Simulation summary

HSE06 on r2SCAN geometries gives an In atom (bonded to 4 O; 2.98 Å from the defect) at an O vacancy holding one H (charge -1; as H on metal; the missing O was bonded to 2 In and 2 Ga; nearest metals Ga at 1.8 Å, Ga at 2.3 Å, In at 2.5 Å, Zn at 3.4 Å and In at 3.5 Å) in amorphous InGaZnO<sub>4</sub> quenched at 270 K/ps (remark: such values missed their lab check, which had only other elements; a learned potential made the glass; the structure isn't a minimum in HSE06; it may ionize in a larger cell; metals trap two of the electrons, and in HSE06 such forms are almost never as stable as charge +1; includes a lasting rearrangement of the glass) a ¹¹⁵In C_Q of 244 MHz.